{"compound": "orthorhombic Ga2Al2As3P", "space_group": "Fmm2, #42", "method": "DFT-PBE", "energy of mixing from GaAlP2 and GaAlAs2 in the P-4m2 structure [meV/atom]": 3.936}
{"compound": "orthorhombic GaAlAsP", "space_group": "I2_12_12_1, #24", "method": "PET-MAD-S 1.6 (machine-learned potential)", "energy of mixing from GaAlP2 and GaAlAs2 in the P-4m2 structure [meV/atom]": 4.060}